Simulation summary

Formula, Symmetry, System, Functional, Remark, Result
TaMo, "I4/mmm, tetragonal", "Ti_Ta (8-fold site), 1 out of 16", HSE06, -, DOS near EF (about ±0.4 eV) 0.568 states/eV per atom
TiV2Mo, Fm-3m, -, r2SCAN, -, lattice parameter a 6.160 angstrom; density 6.983 g/cm³; average nearest-neighbour interatomic distance 2.667 angstrom; minimum atomic pair distance r_min 2.667 angstrom
K2CuVSe4, "Fddd, orthorhombic", "(100) surface plane, 6.9 Å slab", HSE06, "doubtful: the run may have ended in a false, metastable or unconverged electronic or spin state", largest atomic spin magnetic moment 2.339 Bohr magnetons
Cd3SnSe4, I-42m, -, AM05, -, directionally averaged hole effective mass (harmonic mean) 0.754 m_e
Ir4Cu3Pd, C222, -, r2SCAN, -, V/N 13 Å³ per atom
Ba2In, Pnma, "(010) surface, 8.8 Å film", r2SCAN, -, surface formation energy 0.5 J/m²
Mo2Si3Ge, "Amm2, orthorhombic", -, r2SCAN, -, enthalpy of formation -0.4 eV per atom
HgZn3S4, "P-43m, cubic", "Ag_Hg, 1 out of 4", SG4, -, substitution energy E_sub 0.9 eV
Au3Ag, "I4/mmm, tetragonal", -, WC, -, DOS near EF (about ±0.2 eV) 0.279 states/eV per atom; average band velocity magnitude at EF 12.07 10⁵ m/s
Sr2CdAs2, "Cmc2_1, orthorhombic", "neutral V_As (8-fold site), 30-atom supercell, elemental reference states", PBEsol+D3(BJ), doubtful: it includes the strain energy of another functional's geometry, ΔEf 3.6 eV
Ta3NbZn4, "I4mm, tetragonal", -, r²SCAN+D3(BJ)+SOC, -, V/N 16 Å³ per atom
Zr2Co2Au, "P4/mbm, tetragonal", "neutral Co_Zr, 30 atoms per supercell", AM05, -, DOS near EF (about ±0.4 eV) 1.012 states/eV per atom; spin polarization P close to the Fermi level -7.52 %; net magnetic moment of the simulation cell (spin only) 2.497 Bohr magnetons; largest atomic spin magnetic moment 1.432 Bohr magnetons
W2B3, "Imm2, orthorhombic", "(100) surface plane, 7.6 Å slab", PBEsol, -, WF 5.1 eV
HgCN2, "P2_1/c, monoclinic", "Zn_Hg, 1 out of 8", DD-PBE0+SOC, -, computed largest energy gap near the Fermi level 3.643 eV; computed energy gap between occupied and unoccupied states 3.643 eV
Fe3PtNi2, "Cmmm, orthorhombic", -, MACE-MPA-0 (machine-learned potential), -, enthalpy of formation -0.1 eV per atom
ScNbCo2Sb2, Pmn21, "neutral Nb-on-Sb antisite (4-fold site), 24-atom cell", optB88-vdW, -, computed largest energy gap near the Fermi level 0.412 eV; computed energy gap between occupied and unoccupied states 0.412 eV
Sr4BiBr5, "C2/m, monoclinic", "(100) surface plane, 9.2 Å slab", r²SCAN+D4, -, computed direct band gap 1.776 eV
Zr5Ru, "C2/m, monoclinic", -, r2SCAN, -, DOS near EF (about ±0.2 eV) 1.137 states/eV per atom
GeSeTe, C2/m, -, PBEsol+D3(BJ), -, DOS near EF (about ±0.2 eV) 0.418 states/eV per atom
MgPdGa, "Pnma, orthorhombic", "(010) surface plane, 6.3 Å slab", PBEsol, -, surface formation energy 1.2 J/m²
tialite (Al2TiO5), -, "Zn_Al, 1 out of 12", r²SCAN+D3(BJ), -, net magnetic moment of the simulation cell (spin only) 1 Bohr magnetons; largest atomic spin magnetic moment 0.249 Bohr magnetons
CrPd6Zn, Pmmm, "Ni substituting for Pd (next to 2 Cr, 8 Pd and 2 Zn), 1 in 24", HSE06, doubtful, net magnetic moment of the simulation cell (spin only) 4.228 Bohr magnetons
RuIrCo3, -, "(010) film, about 7 Å thick (on the ordered crystal's own axes)", LDA, -, magnetic moment per atom 0.5 μ_B/atom
NaTaN2, "I-42d, tetragonal", "(110) surface plane, 7.5 Å slab", r2SCAN, -, ionization potential 3.9 eV
HfTa5W6, "Immm, orthorhombic", -, LDA, -, DOS near EF (about ±0.4 eV) 0.874 states/eV per atom
Pd5AgSi, "P4/mmm, tetragonal", "Cd_Ag, 1 out of 4", r²SCAN+SOC, doubtful: it includes the strain energy of another functional's geometry, substitution energy E_sub -1.0 eV
Ta2RuFe3, "P6_3/mmc, hexagonal", "neutral Ta_Ru, 36 atoms per supercell", PBEsol, -, DOS near EF (about ±0.4 eV) 1.226 states/eV per atom; spin polarization P close to the Fermi level -5.74 %; largest atomic spin magnetic moment 0.672 Bohr magnetons
Ba5V5O14, P-3m1, "Bi substituting for V (site 2 of 3), 1 in 5", r2SCAN, -, average distance from the impurity site to the 6 nearest atoms 2.955 angstrom; volume change per atom 16.11 %
HgZnSSe, "P222_1, orthorhombic", "(110) surface plane, 8.1 Å slab", r2SCAN, -, E_vac − E_CBM 4.3 eV
TaS2, "R-3m, rhombohedral", "Al_Ta, 1 out of 8", r²SCAN+D3(BJ), -, DOS near EF (about ±0.4 eV) 0.369 states/eV per atom
Mn3Sn, "P6_3/mmc, hexagonal", "Lu_Mn, 1 out of 18", r2SCAN, doubtful, substitution energy E_sub -0.3 eV
WMoTe2SSe, -, sheet, PBE0@PBE, doubtful, ionization potential 5.6 eV